Computed values

Task: estimate the r2SCAN's bands fitted to HSE06's (with spin-orbit coupling) result for GaAsSe [R-3m, No. 166] (temperature: 600, bands: hse06, carriers: electrons, doping: 19).
Answer: Eg of the adopted band structure in HSE06 with spin-orbit interaction 0.95 eV